DFT results

crystal, space group, system, theory, remark, result
Al2SiTe, I-42d, -, r2SCAN+rVV10, -, 298 K rms displacement ⟨u_c²⟩^(1/2) of aluminum atoms 0.105 Å; Al RMS displacement ⊥ c at 298 K 0.106 Å; 298 K rms displacement ⟨u_c²⟩^(1/2) of silicon atoms 0.096 Å; Si RMS displacement ⊥ c at 298 K 0.101 Å; 298 K rms displacement ⟨u_c²⟩^(1/2) of tellurium atoms 0.096 Å; Te RMS displacement ⊥ c at 298 K 0.095 Å
MgZnSe2, P-4m2, at 300 K, r2SCAN+rVV10, -, lattice thermal conductivity κL 15 W/(m K); kL (no isotope scattering) 16 W/(m K); lattice thermal conductivity at a grain size of 100 nm 7.6 W/(m K); thermal diffusivity α (lattice only) 9.6 mm²/s; volumetric heat capacity at constant volume 1.59 MJ/(m³ K); heat-capacity-weighted anharmonic phonon linewidth as a percentage of frequency 0.74
V2SiO4, Fd-3m, at 300 K, r2SCAN+U, -, force from third-order IFCs as % of that from second-order IFCs at classical thermal displacements 15; Γ_4ph as a percentage of Γ_total for heat-carrying phonons 4; percentage of lattice thermal conductivity from wave-like tunnelling 1
magnesium antimonide, No. 164, -, HSE06 + spin-orbit coupling, -, intrinsic Seebeck coefficient at 300 K with DOS scattering 318 μV K⁻¹; intrinsic Seebeck coefficient at 600 K with DOS scattering 134 μV K⁻¹; intrinsic Seebeck coefficient at 900 K with DOS scattering 71 μV K⁻¹
LaGaOSe2, No. 29, -, r²SCAN, -, frequency-pressure slope of the highest phonon mode 5.9 cm-1/GPa; Grüneisen parameter of the highest-frequency mode 0.67; minimum mode Grüneisen parameter for frequencies at or above 50 cm-1 0.0; modulus of volume elasticity 56 GPa
Ag2InGaO4, No. 164, -, r2SCAN + spin-orbit coupling, "The undoped crystal's own electrons and holes change the coefficient by 10 μV/K or more up to 10¹⁸ per cm³ at 600 K and up to 10¹⁹ at 900 K, and the second set's often at heavier doping and lower temperature too. Those values, of which some even have their sign reversed, hang on the gap, and on giving electrons and holes the same relaxation time. r2SCAN usually makes a gap too narrow. HSE06 gives these bands a gap of 1.74 eV", Seebeck coefficient Sa of the undoped material at 600 K -338 μV K⁻¹; Seebeck coefficient Sa of the undoped material at 900 K -196 μV K⁻¹; undoped c-axis Seebeck coefficient at 600 K -550 μV K⁻¹; undoped c-axis Seebeck coefficient at 900 K -371 μV K⁻¹
SbAs3Se6, No. 11, -, r2SCAN + spin-orbit coupling, "The undoped crystal's own electrons and holes change the coefficient by 10 μV/K or more up to 10¹⁸ per cm³ at 600 K and up to 10¹⁹ at 900 K, and the second set's often at heavier doping and lower temperature too. Those values, of which some even have their sign reversed, hang on the gap, and on giving electrons and holes the same relaxation time. r2SCAN usually makes a gap too narrow. HSE06 gives these bands a gap of 0.91 eV", "σ3/τ (undoped, 300 K) 4.7e-06 ×10¹⁸ per Ω m s; σ3/τ (undoped, 600 K) 0.0044 ×10¹⁸ per Ω m s; σ3/τ (undoped, 900 K) 0.051 ×10¹⁸ per Ω m s"
Ho3GaO6, No. 36, -, r²SCAN, -, na 1.955; index of refraction for b-polarized light 1.952; refractive index for light polarized along the c axis 1.990